| compound | symmetry | case | theory | remark | result |
|---|---|---|---|---|---|
| LaSi | - | (001) film, about 12 Å thick | r²SCAN | - | DOS near EF (about ±0.2 eV) 0.805 states/eV per atom |
| InAl5As6 | C2 | neutral In vacancy, 48-atom cell | LDA | doubtful: the moment doesn't fit the electron count, so bands are partly filled on this k-mesh | total magnetization of the cell 2.542 Bohr magnetons; largest local spin magnetic moment μ_spin 0.458 Bohr magnetons |
| monoclinic Zr₃Ga₃Al | C2/m | (100)-oriented surface, film 9.7 angstroms in thickness | HSE06 | doubtful: it includes the strain energy of another functional's geometry | surface energy σ 1.71 J/m^2 |
| orthorhombic Ca₄AuGa₃ | Pmm2 | neutral calcium monovacancy (next to 4 Au and 3 Ga), 32-atom simulation cell | r²SCAN | - | DOS near EF (about ±0.4 eV) 0.524 states/eV per atom |